First-principles data

crystal	space group	theory	bulk modulus B_0 [GPa]
Cu15Si4	I-43d	DFT (r2SCAN)	164
PbGa2Al2O7	C2/c, #15	DFT (r2SCAN)	112
LiTiO2	Fddd, #70	r2SCAN+U	137
KV4O10F	Cm, #8	DFT (r2SCAN)	37
MnFe2Ge2	Pmma	DFT (r2SCAN)	111
Al3Si2	Pmma, #51	DFT-PBEsol	84
Ni17O24	P2/m, #10	r2SCAN+U	124
Zr5Ir3B	P63/mcm, #193	DFT-PBEsol	179
Nb6SnAs	F4132, #210	DFT (LDA)	195
ScMgNiGa2Al10	P4mm, #99	DFT-PBEsol	85
IrSi	P213, #198	DFT (r2SCAN)	271
Lu2O2Te	P-3m1, #164	DFT (r2SCAN)	112